compound & symmetry & system & functional & result \\
\hline
TiGeSi(001) slab & C2/c & t$_{film}$ = 10.9 Å & r2SCAN meta-GGA & density of states within about 0.2 eV of the Fermi energy 0.624 states/eV per atom \\
MnFeCl$_4$ & C2/m & - & DFT-LDA & density of states within about 0.2 eV of the Fermi energy 0.767 states/eV per atom; spin polarization near the Fermi level -97.90 %; maximum atom-resolved spin moment 4.485 μB \\
VWN$_2$(100) slab & Imm2 & t$_{film}$ = 5.7 Å & GGA-PBE & density of states within about 0.2 eV of the Fermi energy 0.701 states/eV per atom \\
TiW4 & C2/m & (100) surface, 12.8 Å film & GGA-PBE & density of states within about 0.2 eV of the Fermi energy 0.683 states/eV per atom \\
RuCoAl & I4mm & (100) surface, 7.1 Å film & GGA-PBE & density of states within about 0.2 eV of the Fermi energy 0.933 states/eV per atom; spin polarization near the Fermi level -17.03 %; maximum atom-resolved spin moment 1.502 μB \\
TaV(100) slab & Cmmm & t$_{film}$ = 6.4 Å & GGA-PBEsol & density of states within about 0.2 eV of the Fermi energy 1.609 states/eV per atom \\
Nb$_2$Mo$_3$(110) slab & C2/m & t$_{film}$ = 12.7 Å & GGA-PBEsol & density of states within about 0.2 eV of the Fermi energy 0.785 states/eV per atom \\
WTi$_5$C$_6$(100) slab & C2/m & t$_{film}$ = 19.2 Å & r2SCAN meta-GGA & density of states within about 0.2 eV of the Fermi energy 0.245 states/eV per atom \\